1. tetragonal LaScPd5Si2 in P4/mmm: r²SCAN (remark: metallic, and in good metals electrons carry most of the heat) bulk/shear modulus ratio 3.12, speed of sound (longitudinal) 4.77 km/s, shear sound velocity 2.26 km/s, mean sound velocity vm 2.54 km/s, θD 293 K, minimum lattice thermal conductivity 0.77 W m-1 K-1
2. CaPd8Cu4 in I4/mmm: r²SCAN reflectivity (450 nm) 52 %, reflectivity (550 nm) 56 %, reflectivity (633 nm) 57 %, reflectivity (650 nm) 57 %
3. monoclinic C6H18N2O6P2 in P2_1/c: HSE computed bandgap energy 7.45 eV
4. monoclinic MnPd8Pt2 in C2/m: r²SCAN rigidity modulus 62.8 GPa, E 170 GPa, negative ratio of transverse to axial strain 0.35, volumetric mass density 13.1 g cm⁻³, bulk modulus B 190 GPa, universal anisotropy index A^U 1.1
5. orthorhombic NpO2Cl2 in Pnma: r2SCAN+U minimum Np–O interatomic distance 1.72 Å, minimum Np–Cl interatomic distance 2.70 Å
6. cubic perovskite LaCuO3: r²SCAN (remark: With all its spins parallel, the crystal lies 52 meV per spin above this order in r2SCAN, which is far less than in the model. So its spins don't follow the model, and none of these values can be relied on) mean local plus induced spin moment per Cu atom 0.88 μB
7. orthorhombic Sr2Mn2O4Te in Pnma: r²SCAN rigidity modulus 36.7 GPa, E 94.0 GPa, negative ratio of transverse to axial strain 0.28, volumetric mass density 4.97 g cm⁻³, bulk modulus B 71.9 GPa, universal anisotropy index A^U 0.30
8. monoclinic Na2Fe(SO4)2·4H2O in P2_1/c: r2SCAN+U minimum H–O interatomic distance 0.98 Å, minimum S–O interatomic distance 1.46 Å, minimum Fe–O interatomic distance 2.10 Å, minimum Na–O interatomic distance 2.35 Å
9. orthorhombic AgCoF4 in Cmmm: r2SCAN+U E_hull 27 meV per atom, volumetric mass density 4.87 g cm⁻³
10. Sr2La2MgMnO8 in P4/mmm: r2SCAN+U number of 2p electrons per oxygen atom in filled states 5.1, centre of gravity of the occupied O 2p states with respect to the top of the valence band -1.89 eV
11. ScCoNiB2 in I-4m2: r²SCAN bulk modulus B0 217 GPa
12. Li3Ca2TaS6 in C2/m: r²SCAN conduction-band effective mass along the [10−1] axis 0.83 m_0, me* (2° from [101]) 1.1 m_0, electron effective mass along the b axis 1.3 m_0
13. hexagonal Y10NiZn3 in P6_3/mmc: r²SCAN average Bader volume of Y 22.3 Å^3, average Bader volume of Ni 31.4 Å^3, average Bader volume of Zn 34.3 Å^3
14. tetragonal Y5RuCu4 in P4/mmm: r²SCAN wavelength at the reflectance minimum 400 nm, reflectance at the dip 31 %
15. hexagonal Mg2Ni7Al12 in P-6: r²SCAN N_3d(EF) of Ni in states/(eV·Ni atom) 0.39, N_3p(EF) of Al in states/(eV·Al atom) 0.21
16. tetragonal BaPdAgSn2 in P4/nmm: r²SCAN width of the hyperbolic region 0.00 eV, mean imaginary dielectric constant ε₂ due to interband transitions at wavelengths of 800 to 2500 nm 28
17. Nb3GaC2 in P63/mmc: r²SCAN elastic tensor component C11 407 GPa, elastic tensor component C12 112 GPa, elastic tensor component C13 147 GPa, elastic tensor component C33 346 GPa, elastic tensor component C44 153 GPa
18. trigonal Mn2AtCl3 in P-3m1: r2SCAN+U+rVV10 net spin moment 0.00 μB per atom
19. BaCuIn2 in Cmcm: r²SCAN Ba-site Vzz 9.49 ×10²¹ V/m², barium electric field gradient (EFG) asymmetry parameter 0.62, Ba quadrupolar coupling constant CQ (absolute value) 54.2 MHz, highest-frequency Ba NQR line 28.8 MHz, Cu-site Vzz 1.80 ×10²¹ V/m², copper electric field gradient (EFG) asymmetry parameter 0.59
20. monoclinic KGeBr3 in P2_1/m: r2SCAN+rVV10 hole effective mass at 2° from the a axis 1.6 m_0, b-axis hole effective mass 2.4 m_0, hole effective mass at 2° from the normal to the ab plane 17 m_0
21. hexagonal Zr3Pd2PtZn3 in P-62m: r²SCAN absorption cross section per unit volume of a small sphere in water from 400 to 700 nm 15 μm²/μm³, absorption cross section per unit volume of a small sphere in water from 700 to 1350 nm 5.9 μm²/μm³
22. KBiHgF6 in P-31c: r²SCAN electron effective mass 6.20 m_0
23. RbSrMgBr5 in C2/c: r2SCAN+rVV10 mean net atomic charge of Rb from Bader analysis 0.87 e, mean net atomic charge of Sr from Bader analysis 1.60 e, mean net atomic charge of Mg from Bader analysis 1.70 e, mean net atomic charge of Br from Bader analysis -0.83 e
24. C12H14N2O6P2Zn in P-1: r2SCAN+rVV10 electron effective mass 11.00 m_0